Calculated properties

According to RPBE ΔSCF on r2SCAN+rVV10 geometries, a Ni atom (in C3NiO3; bonded to 3 C, and to 3 Al of the surface) of the adsorbed product of the step Ni(CO)4 → Ni(CO)3* + CO* on clean Al(111) (at a coverage of 0.91/nm²) (remark: its lab check passed, but had no case like this; its calibration, in a metal, may not carry over; the product may have lower forms; less sure for a transition metal in a compound) has a Ni 2p3/2 BE (vs. EF, one-point calibration to experiment) of 854.88 eV.
According to PBEsol ΔSCF on r2SCAN+rVV10 geometries, a surface Ni atom (bonded to 9 Ni, and to C and Co of the adsorbate; 0.1 Å above the adsorbate-free surface's top heavy atom) beside the adsorbed product of the step CoCp(CO)2 → Co(C5H5)(CO)* + CO* on clean Ni(111) (at a coverage of 1.20/nm²) (remark: its lab check passed, but had no case like this; its calibration, in a metal, may not carry over; the product may have lower forms; about the mean of a spin-split line) has a Ni 2p3/2 BE (vs. EF, one-point calibration to experiment) of 852.19 eV.
According to RPBE ΔSCF on r2SCAN+rVV10 geometries, a surface Ni atom (bonded to 5 Si, and to I of the adsorbate; 0.3 Å above the adsorbate-free surface's top heavy atom) beside intact adsorbed HI on pristine (010) facet of Pnma NiSi (smallest lattice constant b) (at a coverage of 0.89/nm²) (remark: its lab check passed, but had no case like this; the thin slab distorts; the surface is metastable, as it has a lower form; its calibration, in a metal, may not carry over; at best metastable, as a reacted form is lower) has a Ni 2p3/2 BE (vs. EF, one-point calibration to experiment) of 852.74 eV.
At the r2SCAN ΔSCF on r2SCAN+rVV10 geometries level, a Ni atom (in HNiS; bonded to S, and to 2 O of the surface) of the adsorbed product of the step O-Ni(C5H5)* + H2S → O-Ni(SH)* + CpH (earlier: NiCp2 binds at O-H and loses Cp as CpH) on α-cristobalite SiO2(101) with 4.9 single silanols per nm² (coverage 0.61 per nm²) (remark: its lab check passed, but had no case like this; its calibration, in a metal, may not carry over; the product may have lower forms; less sure, as electrons probably drifted into a level that the hole pulls down; about the mean of a spin-split line; functionals disagree widely; less sure for a transition metal in a compound) shows a Ni 2p3/2 core ionization energy (relative to the vacuum level of the surface with no adsorbate, calibrated using one experimental peak) of 861.17 eV.